intermetallic Lu$_{3}$Ru$_{2}$Cu (#123) | r2SCAN meta-GGA | absorption of a small sphere in water (400 to 700 nm): 21 μm²/μm³ | absorption of a small sphere in water (700 to 1350 nm): 6.3 μm²/μm³
manganese vanadium oxide (MnVO$_{4}$) (#8) | r2SCAN+U | volume: 10.6 Å³ per atom